Simulation summary

According to r²SCAN, SnCa2Se4 [Pbam] has a highest zone-centre vibration of the computed cell of 239.9 cm⁻¹.

At the r²SCAN level, Al2Sr2Si2P3N3 [P1] shows a highest zone-centre vibration of the computed cell of 756.8 cm⁻¹ and an energy of mixing from SrAlSiN3 and SrAlSiP3 in the P21 structure of 91.89 meV/atom.

According to MACE-MPA-0 (machine-learned potential), Nb2CoIr [P4/mmm] has a highest zone-centre vibration of the computed cell of 240.9 cm⁻¹ and an energy of mixing from NbIr and NbCo in the P4/mmm structure of 15.11 meV/atom.

According to PBEsol, InLaOTe2 [Pca2_1] (on the lattice of LaGaOTe2) has a highest zone-centre vibration of the computed cell of 455.7 cm⁻¹.

According to r2SCAN+D3(BJ), TiSHBr [R3m] has a highest zone-centre vibration of the computed cell of 1229 cm⁻¹.

At the r²SCAN level, IrCo3Sb4Te4 [R3] shows a highest zone-centre vibration of the computed cell of 243.7 cm⁻¹ and an energy of mixing from IrSbTe and CoSbTe in the P213 structure of 6.040 meV/atom.

At the PBEsol level, Sr4Br7Cl [P-43m] shows a highest zone-centre vibration of the computed cell of 144.0 cm⁻¹ and an energy of mixing from SrCl2 and SrBr2 in the Fm-3m structure of 6.098 meV/atom.

At the MACE-MPA-0 (machine-learned potential) level, RuMnScSi2 [I-4m2] shows a highest zone-centre vibration of the computed cell of 433.4 cm⁻¹ and an energy of mixing from ScMn2Si2 and ScRu2Si2 in the I4/mmm structure of -9.700 meV/atom.

At the PET-OMat-S (machine-learned potential) level, La3RuBi [R3m] shows a highest zone-centre vibration of the computed cell of 200.0 cm⁻¹.

According to PBEsol, KGaSe3 [Cmc21] has a highest zone-centre vibration of the computed cell of 216.0 cm⁻¹.

At the PBEsol level, Ga2S2Se [I4_1md] shows a highest zone-centre vibration of the computed cell of 383.9 cm⁻¹.

At the SevenNet-0 (machine-learned potential) level, MnSe [I-4m2] (remark: doubtful) shows a highest zone-centre vibration of the computed cell of 211.9 cm⁻¹.

According to PET-OMat-S (machine-learned potential), Pb5SnC2 [I-4] has a highest zone-centre vibration of the computed cell of 386.1 cm⁻¹.

According to r²SCAN, tetragonal LaVO4 [I41/amd] has a highest zone-centre vibration of the computed cell of 890.5 cm⁻¹.

At the r2SCAN+D3(BJ) level, Hg3SbAs2P3 [P31m] shows a highest zone-centre vibration of the computed cell of 409.0 cm⁻¹ and an energy of mixing from HgAsP and HgSbP in the P3m1 structure of 3.024 meV/atom.

According to HSE06, Zr2Cu4Se3S3 [Cm] has a highest zone-centre vibration of the computed cell of 374.5 cm⁻¹ and an energy of mixing from Cu2ZrS3 and Cu2ZrSe3 in the C2/m structure of 8.407 meV/atom.

According to SevenNet-l3i5 (machine-learned potential), AlSe [Immm] has a highest zone-centre vibration of the computed cell of 285.8 cm⁻¹.

According to rVV10, LaBr3 [Cmcm] has a highest zone-centre vibration of the computed cell of 158.2 cm⁻¹.

At the PBEsol level, ZnTlF3 [Pm-3m] shows a highest zone-centre vibration of the computed cell of 473.9 cm⁻¹.

At the HSE06 level, ZnCd3Sb8 [P1] shows a highest zone-centre vibration of the computed cell of 191.6 cm⁻¹ and an energy of mixing from ZnSb2 and CdSb2 in the Pna21 structure of 4.898 meV/atom.

According to HSE06, Co2NbTaSiGe [I-4] has a highest zone-centre vibration of the computed cell of 375.0 cm⁻¹ and an energy of mixing from TaNbCo2Si2 and TaNbCo2Ge2 in the P-4m2 structure of -0.853 meV/atom.

According to HSE06, AuRbO2 [Cmcm] has a highest zone-centre vibration of the computed cell of 631.4 cm⁻¹.

At the PET-OMAD-S (machine-learned potential) level, SnPt5 [P-1] shows a highest zone-centre vibration of the computed cell of 180.8 cm⁻¹.

According to PET-OMAD-S (machine-learned potential), CaBa5Si2O2 [Imm2] has a highest zone-centre vibration of the computed cell of 332.7 cm⁻¹.

At the PBEsol level, In3TlFr2Cl6 [Amm2] (remark: doubtful: the cells may differ in a second way, such as a distortion that only some of them made, so their differences needn't come from the stated change) shows a highest zone-centre vibration of the computed cell of 163.3 cm⁻¹.

According to r²SCAN, CaK2I4 [C2/m] has a highest zone-centre vibration of the computed cell of 179.7 cm⁻¹.

According to PET-OMAD-S+D3(BJ) (machine-learned potential), ScLuLa2O6 [P2_1/c] has a highest zone-centre vibration of the computed cell of 599.4 cm⁻¹ and an energy of mixing from LaLuO3 and LaScO3 in the Pnma structure of -2.056 meV/atom.

At the BEEF-vdW level, BaHOAt [C2/m] shows a highest zone-centre vibration of the computed cell of 3728 cm⁻¹.

At the EAM (force field) level, AgCo4 [Immm] shows a highest zone-centre vibration of the computed cell of 285.2 cm⁻¹.

According to PET-OMat-S (machine-learned potential), In5Si [P2/m] has a highest zone-centre vibration of the computed cell of 218.3 cm⁻¹.

At the SevenNet-l3i5 (machine-learned potential) level, Co2CuScC [P4/mmm] shows a highest zone-centre vibration of the computed cell of 604.5 cm⁻¹.

At the r²SCAN level, Au2Rb3CsHCl [Pm] shows a highest zone-centre vibration of the computed cell of 482.0 cm⁻¹ and an energy of mixing from Cs4Au2HCl and Rb4Au2HCl in the P2/m structure of 1.331 meV/atom.